r²SCAN+rVV10 predicts that the BaGaAlS₄(310) surface (P4/nbm) has a surface energy of 0.5 J/m².
r²SCAN+rVV10 predicts that a (201)-oriented surface of high carnegieite (NaAlSiO₄) (remark: perhaps lowered by a distortion) has a surface energy of 1.5 J/m².
r2SCAN meta-GGA gives the Mn₂Ga₅(110) surface (P4/mbm) a surface energy of 1.1 J/m².
r²SCAN+rVV10 predicts that the Sr₃Ni₂Al₉(010) surface (Immm) (spin-restricted) has a surface energy of 1.0 J/m².
r²SCAN+rVV10 gives the (10-10) surface of BiGaTeO6 (P312) a surface energy of 1.1 J/m².
r2SCAN meta-GGA predicts that the MgB₂C₂(001) surface (Cmce) (remark: may be polar) has a surface energy of 1.6 J/m².
r2SCAN meta-GGA gives the (110) surface of Ag3GeO4 (P-43n) a surface energy of 0.6 J/m².
r²SCAN+rVV10 gives the ZnAl₂GeN₄(010) surface (Pmn2₁) a surface energy of 2.2 J/m².
DFT (PBEsol) gives the ZrAl₂Ge(112) surface (I4/mmm) a surface energy of 1.2 J/m².
r²SCAN+rVV10 gives the La₂Rh₃Sn₅(101) surface (Ibam) a surface energy of 1.1 J/m².
r2SCAN meta-GGA gives the (103) surface of V2Cu (Immm) a surface energy of 2.1 J/m².
r2SCAN meta-GGA predicts that the Zr₅BBi₃(101̄0) surface (P6₃/mcm) has a surface energy of 0.9 J/m².
r2SCAN meta-GGA predicts that the GaAl₇O₁₂(0001) surface (R3̄) has a surface energy of 1.7 J/m².
r2SCAN meta-GGA gives the Ni₁₅ZnSi₂₄(101̄0) surface (P3m1) (spin-restricted) a surface energy of 1.5 J/m².
r2SCAN meta-GGA gives the spinel zinc orthostannate(310) surface a surface energy of 1.3 J/m².
r2SCAN meta-GGA gives the Zr₅N₄(101̄3) surface (P3̄m1) a surface energy of 1.6 J/m².